First-principles data

Crystal & Symmetry & Theory & Pd–O nearest-neighbor distance [Å] & Rh–O nearest-neighbor distance [Å] & Ag–O nearest-neighbor distance [Å] \\
\hline
Ag$_3$Pd$_3$RhO$_8$ & P$\bar{1}$, no. 2 & r²SCAN & 2.01 & 2.03 & 2.06 \\